DFT results

When a surface Si atom (bonded to O and 2 C, and to O of the adsorbate; 1.2 Å below the adsorbate-free surface's top heavy atom) beside reacted tBuCOOH (turned into C6H13O2 (with CH3 from the slab, on Si)) on (101) face of alpha-cristobalite SiO2 with 2.4 O-bound trimethylsilyl groups and 2.4 OH groups per square nanometre (coverage 0.61 per nm²) is calculated with PBEsol ΔSCF on r²SCAN+rVV10 geometries (remark: its lab check passed, but had no case like this; one of several forms of this termination; other products may be lower), the Si 2p3/2 core-level binding energy (CLBE, from the surface's pre-adsorption vacuum level, aligned to one measured peak) is 106.40 eV and the silicon 2p3/2 core-electron binding energy shift (ΔCEBE) from the same level in the substrate is -1.18 eV. We ran r2SCAN on an arsenic atom occupying a nitrogen lattice site in beta-Si3N4 (on the N site with 3 Si neighbours at a mean 1.74 Å, net spin 1 μB at charge -1 and 0 μB at charge -2, in a metastable form at charge -2) (remark: one charge is never the lowest (negative U); from an extrapolated curve; such barriers missed their lab check, and real ones can be far lower) and found that its ΔEb for hole capture, q = -2 (classical, from potential energy curves along the configuration coordinate) is 1.35 eV. When the hydrogen interstitial next to a boron atom occupying a gallium lattice site in GaAs (charge +1, atom: B with 4 As at 2.14 to 2.17 Å, part of the defect) is calculated with PBEsol ΔSCF on r²SCAN geometries (remark: such values missed their lab check, which had only other elements; one k-point can split like atoms by about 0.3 eV), the B 1s core-level binding energy shift relative to substitutional B on the Ga site in charge state 0 is 0.19 eV. When (Al, Ta) co-doped anatase TiO2 (1 Al_Ti + 1 Ta_Ti in 8 f.u.) (lowest arrangement found, stress-free, space group P-42m) is calculated with PBEsol (remark: not checked against measurements), the lowest Γ-point optical phonon frequency (24-atom cell, no LO-TO splitting) is 68 cm⁻¹ and the Gamma-point frequency of the top optical branch (24-atom cell, nonanalytic term omitted) is 845 cm⁻¹. We ran ωB97M-V//ωB97X-D3(BJ) on the gas-phase dissociation W(tBu)F5 → W(tBu)F4 + F (remark: not checked against measurements) and found that its bond dissociation energy (BDE) at 0 K is 4.15 eV. When a surface Ir atom (bonded to 9 Ir, and to Cl and Al of the adsorbate; 0.1 Å above the adsorbate-free surface's top heavy atom) beside the adsorbed product of the step AlCl3 → AlCl2* + Cl* on bare Ir(111) (coverage 0.98 per nm²) is calculated with PBEsol ΔSCF on r²SCAN+rVV10 geometries (remark: its lab check passed, but had no case like this; the product may have lower forms), the iridium 4f7/2 electron binding energy below the Fermi level after calibration against a single experimental peak is 60.53 eV and the iridium 4f7/2 core-electron binding energy shift (ΔCEBE) from the same level in the substrate is -0.28 eV. We ran optB88-vdW//rev-vdW-DF2 on the reaction CH4* → CH3* + H* on Si-terminated tetragonal MoSi2(112) (remark: not checked against measurements) and found that its reaction energy for separately adsorbed reactants and products is -0.76 eV. We ran LAK on r²SCAN geometries on an In atom (bonded to 4 O at 2.03 to 2.09 Å) in a-InGaZnO4 (defect-free, quenched sample 5) (remark: such values missed their lab check, which had only other elements; a learned potential made the glass) and found that its ¹¹⁵In NQCC (C_Q) is 223 MHz. We ran optB88-vdW//rev-vdW-DF2 on the SiF2 adsorbate on the silicon-terminated (111) face of C54-structured TiSi2 already covered by 17.6 additional silicon atoms per square nanometer (1.36 nm² cell) (remark: the same calculation in rev-vdW-DF2 missed its lab check on clean surfaces; the surface itself rearranges; the layer rearranges into a lower form than its reference; the layer has a lower arrangement that the search missed; the search may have missed a lower arrangement of the layer) and found that its binding energy to the surface (negative if bound) is -2.75 eV and its adsorption energy difference from the bare surface (positive if weaker) is -1.14 eV. We ran LDA on wurtzite GaN alloyed with In at 16.7% of the cation sites (stress-free, one quasi-random Ga40In8N48 cell) (remark: the same calculation in r2SCAN+rVV10 missed its lab check) and found that its ordinary component of the high-frequency dielectric tensor, E ⊥ c is 6.05 and its ε∞ (E ∥ c) is 6.24. When barium-doped tetragonal ZrO2 (space group P42/nmc) with Ba on 3.12% of its cation sites and compensating vacancies on 1.56% of its O sites (clamped to the polar phase's (001) plane at -1% biaxial strain, in its own lowest orientation, one quasi-random Zr31BaO63 cell) is calculated with HSE06 on r²SCAN+rVV10 geometries (remark: the same calculation in r2SCAN+rVV10 missed its lab check), the energy relative to the polar o-phase (Pca2_1) film is 31.7 meV per formula unit. We ran ωB97M-V//ωB97X-D3(BJ) on the gas-phase dissociative electron attachment e⁻ + HfMe(OMe) → HfMe⁻ + OCH3 (remark: not checked against measurements) and found that its thermodynamic threshold energy at 0 K is 5.13 eV. When SiHCH3 adsorbed on the Si-terminated CoSi2(111) surface is calculated with RPBE//rev-vdW-DF2 (remark: the same calculation in rev-vdW-DF2 missed its lab check), the ΔEf (vs. CH4(g), SiH4(g), H2(g)) is -0.11 eV. We ran PBEsol on interstitial argon (Ar_i) diffusion in monoclinic ZrO2 (path: the lowest for long-range travel within one plane, charge 0) (remark: not checked against measurements) and found that its lowest eigenvalue of the saddle-point elastic dipole tensor relative to the orientation-averaged ground state (positive for lattice expansion) is -1.6 eV, its middle principal value of the elastic dipole difference between the transition state and the orientational average of the ground state, positive for expansion is 12.8 eV and its maximum eigenvalue of the elastic dipole difference P_saddle − ⟨Pgs⟩, with ⟨ ⟩ the average over orientations (positive = expansive) is 25.1 eV. We ran RPBE ΔSCF on r²SCAN+rVV10 geometries on a Cl atom (bonded to 3 Mo of the surface) of the adsorbed product of the step MoOCl4 → MoOCl3* + Cl* on bare (110)-oriented molybdenum surface (coverage 0.89 per nm²) (remark: not checked against measurements; the product may have lower forms) and found that its Cl 2p3/2 XPS chemical shift referenced to Cl bonded to Mo in the free MoOCl4 molecule after addition of the adsorbate-free surface's work function is -1.83 eV. When an arsenic atom occupying an aluminum lattice site in α-Al2O3 in R-3c (in its lowest form at each charge) is calculated with r2SCAN (remark: the supercell may bias an open shell's anisotropy; not checked against measurements), the change in formation energy per unit tensile biaxial strain in the (001) plane for charge state -1 with the Fermi level at the valence band maximum is -485 meV/% and the dE_f/dε (uniaxial stress ∥ [100], tensile ε > 0, q = -1, EF = E_VBM) is -171 meV/%. We ran r2SCAN on an In atom (bonded to 6 O; 3.58 Å from the defect) at interstitial H (charge +1; as a hydroxyl; nearest metals Ga at 2.6 Å, In at 2.6 Å, Ga at 2.7 Å, In at 2.8 Å and In at 3.0 Å) in a-InGaZnO (In:Ga:Zn = 2:3:1) (remark: not checked against measurements; a learned potential made the glass; without the cell's charged background, about 0.2 eV higher per unit of positive charge; with the core hole its sign may differ) and found that its In 1s binding energy shift without final-state effects, relative to the In average in the defect-free film is 0.20 eV and its In 1s binding energy shift without final-state effects, relative to the same atom in the absence of the defect is -0.07 eV. When a carbon atom occupying a cadmium lattice site in wurtzite CdS is calculated with DD-RSH-CAM, the (+2/+1) CTL above the VBM is 1.38 eV, the (+2/+1) CTL below the CBM is 1.43 eV, the (+1/0) CTL above the VBM is 2.66 eV and the donor ionization energy (+1/0) is 0.15 eV. We ran HSE06 on hydrogen interstitial defect in amorphous In-Ga-Zn oxide of metal composition In:Ga:Zn = 2:2:1 (168-atom sample no. 5, Fermi level at the conduction band minimum, against ½H2) (remark: a learned potential made the glass; the activation energy is too high, to judge by measurements) and found that its E_form,min + E_mig (long-range), charge +1 is 0.13 eV. When the reaction Si-H* + HfCl4 → Si-HfCl3* + HCl (ligand exchange on a hydrogen-ended surface) on Si(110) with each top-layer Si atom bearing one H (1.25 nm² cell) is calculated with transition-state theory on rev-vdW-DF2//r²SCAN+rVV10 (remark: not checked against measurements), the log₁₀ of the rate of crossing the barrier from the gas, per free site, in s⁻¹, at p = 1 Torr and T = 100 °C is -22.0, the log₁₀ of the rate of crossing the barrier from the gas, per free site, in s⁻¹, at p = 1 Torr and T = 200 °C is -17.0, the log₁₀ of the rate of crossing the barrier from the gas, per free site, in s⁻¹, at p = 1 Torr and T = 300 °C is -13.6, the log₁₀ of the rate of crossing the barrier from the gas, per free site, in s⁻¹, at p = 1 Torr and T = 400 °C is -11.3, the log10 of the surface reaction rate constant in s⁻¹, starting from the adsorbed state, at 100 °C is -14.6 and the log10 of the surface reaction rate constant in s⁻¹, starting from the adsorbed state, at 200 °C is -8.7. We ran HSE06 on r²SCAN geometries on ZnO (P63mc) with I on 6.25% of the O sites (2.6×10²¹ cm⁻³) (periodic array of neutral dopants, at the undoped r2SCAN lattice, no spin-orbit coupling) (remark: not checked against measurements; the mass is rough, as the band is strongly mixed) and found that its band velocity renormalization v/v_undoped at the Fermi surface (corrected for Brillouin-zone folding) is 1.01. When the asymmetric 35.4° grain boundary (1 -4 1)/(-11 -4 5) (Σ27) in L12 Al3Sc is calculated with PBEsol + Landauer transport (remark: the same calculation in r2SCAN missed its lab check on pure metals' clean boundaries), the RA is 1.74 fΩ m², the mean electron reflectivity seen from the (1 -4 1) grain is 50.5 %, the mean electron reflectivity seen from the (-11 -4 5) grain is 49.5 % and the G/A (Landauer) is 0.2867 ×10¹⁵ S/m². We ran rev-vdW-DF2 on AlH2/CoAl(110) with mixed Al/Co termination and found that its q_ads (Bader) is 0.64 e, its work function change upon adsorption at one adsorbate per 0.91 nm² is -0.01 eV and its upper end of the adsorbate's harmonic vibrational spectrum is 1881 cm⁻¹. When an O atom (bonded to 1 Ga and 2 Zn; 3.19 Å from the defect) at interstitial H (charge +1; as a hydroxyl; nearest metals Zn at 2.4 Å, Zn at 2.4 Å, Zn at 2.5 Å, Ga at 2.6 Å and Ga at 2.7 Å) in amorphous Ga-Zn oxide (Ga:Zn = 1:1) is calculated with r2SCAN (remark: such values missed their lab check; a learned potential made the glass; includes a lasting rearrangement of the glass), the ¹⁷O NMR quadrupolar coupling parameter C_Q is 5.62 MHz and the quadrupolar asymmetry is 0.21.